First-principles data

- Ti6PdIn in Pm-3, #200, Pt_Pd, 1 of 4 replaced: DFT-PBEsol D(E) averaged from about 0.4 eV below to about 0.4 eV above EF 1.262 states/eV per atom
- Ta2Se3Te in P-6m2, #187, Cl_Se (site 3 of 3), 1 of 18 replaced: DFT (LDA) (remark: doubtful: it includes the strain energy of another functional's geometry) substitution energy -1.21 eV
- Mg3Sc4Hf in P4/mmm, #123, neutral Va_Sc (next to 4 Hf, 4 Mg and 4 Sc), supercell size: 32 atoms: DFT-HSE06 D(E) averaged from about 0.4 eV below to about 0.4 eV above EF 0.689 states/eV per atom
- CuTiGe in P63mc, #186: DFT-PBEsol D(E) averaged from about 0.2 eV below to about 0.2 eV above EF 0.462 states/eV per atom, Hill shear modulus 82.28 GPa, aggregate Young's modulus Y (VRH) 207.7 GPa, C11 280.9 GPa, C12 110.4 GPa, C13 89.64 GPa
- Zr3PtPd2Zn3(10-10) slab in P-62m, #189, thickness t = 6.2 Å: DFT-r2SCAN E_surf 1.94 J/m²
- K5HBr4 in I4/mmm, (100) surface, 9.2 Å film: DFT-r2SCAN E_surf 0.24 J/m²
- FeCoPt4Ni3 in Cm, #8: DFT-PBEsol average volume per atom 12.7 Å^3/atom
- Ba2TaAs3(100) slab in Cmcm, #63, thickness t = 6.4 Å: SG4 (remark: doubtful: it includes the strain energy of another functional's geometry) E_surf 0.59 J/m²
- Nb2Te3 in C2/m, (100) surface, 12.4 Å film: DFT-r2SCAN (remark: doubtful: this method may have relaxed the cell to another structure than the given one) vacuum work function 4.66 eV
- TiVSi4 in C2/m, #12: DFT (LDA) D(E) averaged from about 0.4 eV below to about 0.4 eV above EF 0.482 states/eV per atom
- Sn3Si3Ge8 in Cm, #8: DFT-PBEsol formation energy from the elements 0.05 eV atom⁻¹
- Ni3PtAg5 in Imm2, #44: DFT-r2SCAN magnetization M 0.23 μ_B/atom
- Ti3TaNb3C7 in R3m, #160: optB88-vdW D(E) averaged from about 0.4 eV below to about 0.4 eV above EF 0.312 states/eV per atom
- La3BiSe2 in P-3m1, S substituting for Se, 1 in 8: r2SCAN+D4 D(E) averaged from about 0.4 eV below to about 0.4 eV above EF 0.484 states/eV per atom
- titanium orthosilicate(010) slab in P21/c, #14, thickness t = 8.8 Å: DFT-r2SCAN calculated VBM–CBM gap 2.64 eV
- Cs5AuO2Te in P4/mmm, #123: MS2 me* 1.05 m0